Simulation summary

At the r2SCAN level, Zr6C5 in C2/m, monoclinic shows a mass density of 6.39 g/cm³, a formation energy ΔE_cp relative to the most competing phases of -15 meV atom⁻¹, an energy of cohesion of 7.53 eV/atom and a total DOS at the Fermi energy of 0.23 per eV per atom.
At the r2SCANh level, Mg2CdSe3 in Cmc21, orthorhombic shows a V/N of 27.0 A^3/atom.